First-principles data

formula, functional, net change in energy since the start [eV]
"Si: silicon with 3 Au added and 1 Si removed, in charge state −1, structure d3d364", PBEsol, 0.85